Calculated properties

Crystal  Symmetry  System  Theory  Remark  Result
amorphous In-Zn mixed oxide with a molar In-to-Zn ratio of 5:1  -  In atom (with a share of the trapped electrons; neighbours O at 2.21, 2.26, 2.27 and 2.44 Å; nearest metal Zn at 2.73 Å; 2.05 Å from the defect) at an O vacancy (charge 0; the missing O was bonded to 2 In and 1 Zn; nearest metals Zn at 1.7 Å, In at 2.1 Å, In at 2.5 Å, Zn at 2.7 Å and In at 3.0 Å)  r²SCAN ΔSCF  not checked against measurements; a learned potential made the glass; it may ionize in a larger cell  EB(In 3d) − ⟨EB(In 3d, defect-free film)⟩ -0.45 eV
amorphous mixed oxide of indium, gallium and zinc in the atomic proportions 1:3:2  -  In atom (with a share of the trapped electrons; neighbours O at 2.13, 2.17 and 2.17 Å; nearest metal In at 2.90 Å; 3.88 Å from the defect) at interstitial H (charge -1; as a hydroxyl; nearest metals Zn at 2.6 Å, Zn at 2.7 Å, Ga at 2.7 Å, In at 2.8 Å and Ga at 2.9 Å)  r²SCAN ΔSCF  not checked against measurements; a learned potential made the glass; metals trap two of the electrons, and in HSE06 such forms are almost never as stable as charge +1; without the cell's charged background, about 0.2 eV higher per unit of positive charge  EB(In 3d) − ⟨EB(In 3d, defect-free film)⟩ -0.24 eV
amorphous mixed oxide of indium, gallium and zinc in the atomic proportions 1:3:6  -  In atom (neighbours O at 2.08, 2.10, 2.14, 2.27 and 2.36 Å; nearest metal Zn at 3.00 Å), quenched, defect-free, sample ID 6  LAK ΔSCF on r²SCAN geometries  not checked against measurements; a learned potential made the glass  EB(In 3d) − ⟨EB(In 3d, defect-free film)⟩ 0.41 eV
zinc-blende InP  F-43m  Cd on In's site next to P on In's site, charge +1, atom: In with 4 P at 2.54 to 2.66 Å, 4.1 Å from the defect  r²SCAN ΔSCF  such values missed their lab check, which had only other elements; one k-point can split like atoms by about 0.3 eV  In 3d core-level shift relative to the perfect crystal 0.39 eV; initial-state In 3d binding-energy shift with respect to the pristine crystal 0.40 eV; core-hole screening component of the indium 3d XPS chemical shift vs. the defect-free crystal -0.01 eV
monoclinic HfO2  P21/c  In on Hf's site next to S on O's site, charge -1, on the O site with 3 Hf at 2.04 to 2.14 Å, atom: In with 5 O at 2.08 to 2.35 Å and 1 S at 2.32 Å, part of the defect  r²SCAN ΔSCF  such values missed their lab check, which had only other elements  In 3d BE shift referenced to the indium-on-hafnium defect with charge -1 -0.06 eV; initial-state component of the In 3d XPS chemical shift, referenced to indium substituting for hafnium in the -1 charge state 0.15 eV; final-state relaxation contribution to the In 3d BE shift (reference: In on the Hf sublattice at charge -1) -0.21 eV
amorphous In-Ga mixed oxide with a molar In-to-Ga ratio of 3:1  -  In atom (with a share of the trapped electrons; neighbours O at 2.15, 2.24, 2.29 and 2.29 Å; nearest metal In at 2.88 Å; 2.81 Å from the defect) at interstitial H (charge -1; as a hydroxyl; nearest metals In at 2.5 Å, Ga at 2.7 Å, In at 2.8 Å, In at 2.8 Å and In at 3.1 Å)  HSE06 ΔSCF on r²SCAN geometries  not checked against measurements; a learned potential made the glass; metals trap two of the electrons, and in HSE06 such forms are almost never as stable as charge +1; without the cell's charged background, about 0.2 eV higher per unit of positive charge  EB(In 3d) − ⟨EB(In 3d, defect-free film)⟩ -0.52 eV
amorphous mixed oxide of indium, gallium and zinc in the atomic proportions 10:1:1  -  metal with a share of the trapped electrons at an O vacancy (charge 0)  HSE06 ΔSCF on r²SCAN geometries  not checked against measurements; a learned potential made the glass; some sites may ionize in a larger cell; some sites include a lasting rearrangement of the glass  ΔEB(In 3d) relative to the In average in the defect-free film (mean of the 11 sites coordinated to 5 O) -0.32 eV
amorphous In2O3  -  In atom (with a share of the trapped electrons; neighbours O at 2.09, 2.13, 2.27 and 2.29 Å; nearest metal In at 2.82 Å; 2.5 Å from the defect) at interstitial H (charge -1; as a hydroxyl; nearest metals In at 2.5 Å, In at 2.6 Å, In at 2.8 Å, In at 2.9 Å and In at 3.3 Å)  HSE06 ΔSCF on r²SCAN geometries  not checked against measurements; a learned potential made the glass; it may ionize in a larger cell; metals trap two of the electrons, and in HSE06 such forms are almost never as stable as charge +1; without the cell's charged background, about 0.2 eV higher per unit of positive charge  EB(In 3d) − ⟨EB(In 3d, defect-free film)⟩ -0.27 eV